compound  space group  case  functional  calculated E_g [eV]  expt.
CeO  Fm-3m  -1% biaxial strain in the (111) plane  PBE  0.00  -
HfZr  Cm  on the lattice of HfTi  PBEsol  0.00  -
B-Ta₂O₅  -  [001]–[010] shear strain: +2.25%  r²SCAN  3.60  unstrained Ta2O5 (phase not stated): band gap = 4.0 eV (approximate)
Ag₂S  Cmcm  -0.8% isotropic strain within the (001) plane  HSE06@PBE  2.18  unstrained Ag2S (α): band gap = 1.0 eV (approximate)